- isolated Se⁰–Te⁰ atom pair, lowest electronic state found, head-on collision, by centre-of-mass energy: scalar-relativistic ωB97M-V (remark: not checked against measurements) distance of closest approach (at 1000 eV) 0.673 Å, distance of closest approach (at 3000 eV) 0.4742 Å
- isolated Ne⁰–Ti⁰ atom pair, lowest electronic state found, head-on collision, by centre-of-mass energy: scalar-relativistic MP2 (remark: not checked against measurements) distance of closest approach (at 1000 eV) 0.3975 Å, distance of closest approach (at 3000 eV) 0.2441 Å
- isolated As⁰–Br⁰ atom pair, lowest electronic state found, head-on collision, by centre-of-mass energy: scalar-relativistic ωB97M-V (remark: not checked against measurements) distance of closest approach (at 1000 eV) 0.609 Å, distance of closest approach (at 3000 eV) 0.4232 Å
- isolated He⁰–Xe⁰ atom pair, lowest electronic state found, head-on collision, by centre-of-mass energy: scalar-relativistic CCSD(T) (remark: the same calculation in r2SCAN missed its lab check on noble gases' repulsion below 80 eV) distance of closest approach (at 1 eV) 2.147 Å, distance of closest approach (at 3 eV) 1.808 Å, distance of closest approach (at 10 eV) 1.405 Å, distance of closest approach (at 30 eV) 1.030 Å, distance of closest approach (at 100 eV) 0.718 Å, distance of closest approach (at 300 eV) 0.4856 Å
- an isolated pair of neutral Br and Ba atoms, lowest electronic state found, head-on collision, by centre-of-mass energy: scalar-relativistic MP2 (remark: not checked against measurements; less sure, as one determinant describes the pair poorly) distance of closest approach (at 1000 eV) 0.692 Å
- an isolated pair of neutral Na and Lu atoms, lowest electronic state found, head-on collision, by centre-of-mass energy: scalar-relativistic ωB97M-V (remark: not checked against measurements) distance of closest approach (at 1000 eV) 0.520 Å, distance of closest approach (at 3000 eV) 0.3572 Å
- isolated Cr⁰–Sr⁰ atom pair, lowest electronic state found, head-on collision, by centre-of-mass energy: scalar-relativistic MP2 (remark: not checked against measurements; far from CCSD(T), as second order isn't enough) distance of closest approach (at 30 eV) 1.302 Å
- isolated Ca⁰–Sb⁰ atom pair, lowest electronic state found, head-on collision, by centre-of-mass energy: scalar-relativistic r2SCAN (remark: not checked against measurements) distance of closest approach (at 1 eV) 2.167 Å, distance of closest approach (at 3 eV) 2.006 Å, distance of closest approach (at 10 eV) 1.741 Å, distance of closest approach (at 30 eV) 1.456 Å, distance of closest approach (at 100 eV) 1.141 Å, distance of closest approach (at 300 eV) 0.855 Å
- isolated Ge⁰–Rb⁰ atom pair, lowest electronic state found, head-on collision, by centre-of-mass energy: scalar-relativistic LDA (remark: not checked against measurements) distance of closest approach (at 1 eV) 2.174 Å, distance of closest approach (at 3 eV) 1.963 Å, distance of closest approach (at 10 eV) 1.674 Å, distance of closest approach (at 30 eV) 1.393 Å, distance of closest approach (at 100 eV) 1.087 Å, distance of closest approach (at 300 eV) 0.831 Å
- an isolated pair of neutral Se and Kr atoms, lowest electronic state found, head-on collision, by centre-of-mass energy: scalar-relativistic CCSD(T) (remark: not checked against measurements) distance of closest approach (at 1 eV) 2.509 Å, distance of closest approach (at 3 eV) 2.000 Å, distance of closest approach (at 10 eV) 1.686 Å, distance of closest approach (at 30 eV) 1.416 Å, distance of closest approach (at 100 eV) 1.115 Å, distance of closest approach (at 300 eV) 0.847 Å
- isolated Ca⁰–Re⁰ atom pair, lowest electronic state found, head-on collision, by centre-of-mass energy: scalar-relativistic MP2 (remark: not checked against measurements; lacks spin-orbit coupling, which matters here) distance of closest approach (at 3 eV) 1.898 Å, distance of closest approach (at 10 eV) 1.573 Å, distance of closest approach (at 30 eV) 1.341 Å, distance of closest approach (at 100 eV) 1.074 Å
- isolated Br⁰–Pd⁰ atom pair, lowest electronic state found, head-on collision, by centre-of-mass energy: scalar-relativistic PBE0 (remark: not checked against measurements) distance of closest approach (at 1000 eV) 0.649 Å, distance of closest approach (at 3000 eV) 0.4645 Å
- an isolated pair of neutral Ar and Mo atoms, lowest electronic state found, head-on collision, by centre-of-mass energy: scalar-relativistic CCSD(T) (remark: not checked against measurements) distance of closest approach (at 1000 eV) 0.557 Å, distance of closest approach (at 3000 eV) 0.381 Å
- an isolated pair of neutral Mo and Cs atoms, lowest electronic state found, head-on collision, by centre-of-mass energy: scalar-relativistic CCSD(T) (remark: not checked against measurements) distance of closest approach (at 30 eV) 1.565 Å, distance of closest approach (at 100 eV) 1.260 Å, distance of closest approach (at 300 eV) 0.983 Å, distance of closest approach (at 1000 eV) 0.715 Å, distance of closest approach (at 3000 eV) 0.513 Å
- an isolated pair of neutral H and O atoms, lowest electronic state found, head-on collision, by centre-of-mass energy: scalar-relativistic ωB97M-V (remark: not checked against measurements) distance of closest approach (at 1 eV) 0.655 Å, distance of closest approach (at 3 eV) 0.622 Å, distance of closest approach (at 10 eV) 0.545 Å, distance of closest approach (at 30 eV) 0.4367 Å, distance of closest approach (at 100 eV) 0.2953 Å, distance of closest approach (at 300 eV) 0.172 Å
- isolated Ne⁰–Si⁰ atom pair, lowest electronic state found, head-on collision, by centre-of-mass energy: scalar-relativistic MP2 (remark: not checked against measurements) distance of closest approach (at 1 eV) 1.891 Å, distance of closest approach (at 3 eV) 1.554 Å, distance of closest approach (at 10 eV) 1.239 Å, distance of closest approach (at 30 eV) 1.002 Å, distance of closest approach (at 100 eV) 0.773 Å, distance of closest approach (at 300 eV) 0.558 Å
- isolated Ca⁰–Lu⁰ atom pair, lowest electronic state found, head-on collision, by centre-of-mass energy: scalar-relativistic Hartree-Fock (remark: not checked against measurements) distance of closest approach (at 1 eV) 2.539 Å, distance of closest approach (at 3 eV) 2.221 Å, distance of closest approach (at 10 eV) 1.796 Å, distance of closest approach (at 30 eV) 1.443 Å, distance of closest approach (at 100 eV) 1.098 Å, distance of closest approach (at 300 eV) 0.839 Å
- an isolated pair of neutral Co and Tc atoms, lowest electronic state found, head-on collision, by centre-of-mass energy: scalar-relativistic LDA (remark: not checked against measurements) distance of closest approach (at 1 eV) 1.514 Å, distance of closest approach (at 3 eV) 1.464 Å, distance of closest approach (at 10 eV) 1.353 Å, distance of closest approach (at 30 eV) 1.203 Å, distance of closest approach (at 100 eV) 0.997 Å, distance of closest approach (at 300 eV) 0.797 Å
- an isolated pair of neutral P and Tc atoms, lowest electronic state found, head-on collision, by centre-of-mass energy: scalar-relativistic r2SCAN (remark: not checked against measurements) distance of closest approach (at 300 eV) 0.773 Å, distance of closest approach (at 1000 eV) 0.532 Å, distance of closest approach (at 3000 eV) 0.3612 Å
- isolated Sc⁰–Te⁰ atom pair, lowest electronic state found, head-on collision, by centre-of-mass energy: scalar-relativistic CCSD(T) (remark: not checked against measurements) distance of closest approach (at 1 eV) 1.960 Å, distance of closest approach (at 3 eV) 1.881 Å, distance of closest approach (at 10 eV) 1.704 Å, distance of closest approach (at 30 eV) 1.458 Å, distance of closest approach (at 100 eV) 1.149 Å, distance of closest approach (at 300 eV) 0.865 Å
- an isolated pair of neutral P and Cu atoms, lowest electronic state found, head-on collision, by centre-of-mass energy: scalar-relativistic CCSD(T) (remark: not checked against measurements) distance of closest approach (at 1000 eV) 0.4704 Å, distance of closest approach (at 3000 eV) 0.3154 Å
- isolated W⁰–Hg⁰ atom pair, lowest electronic state found, head-on collision, by centre-of-mass energy: scalar-relativistic PBE0 (remark: not checked against measurements; lacks spin-orbit coupling, which matters here) distance of closest approach (at 1 eV) 2.287 Å, distance of closest approach (at 3 eV) 2.105 Å, distance of closest approach (at 10 eV) 1.843 Å, distance of closest approach (at 30 eV) 1.567 Å, distance of closest approach (at 100 eV) 1.267 Å
- isolated Be⁰–Au⁰ atom pair, lowest electronic state found, head-on collision, by centre-of-mass energy: scalar-relativistic MP2 (remark: not checked against measurements) distance of closest approach (at 1 eV) 1.522 Å, distance of closest approach (at 3 eV) 1.438 Å, distance of closest approach (at 10 eV) 1.270 Å, distance of closest approach (at 30 eV) 1.062 Å, distance of closest approach (at 100 eV) 0.819 Å, distance of closest approach (at 300 eV) 0.598 Å
- an isolated pair of neutral Ar and Re atoms, lowest electronic state found, head-on collision, by centre-of-mass energy: scalar-relativistic LDA (remark: not checked against measurements; lacks spin-orbit coupling, which matters here) distance of closest approach (at 1 eV) 2.241 Å, distance of closest approach (at 3 eV) 1.936 Å, distance of closest approach (at 10 eV) 1.620 Å, distance of closest approach (at 30 eV) 1.356 Å, distance of closest approach (at 100 eV) 1.072 Å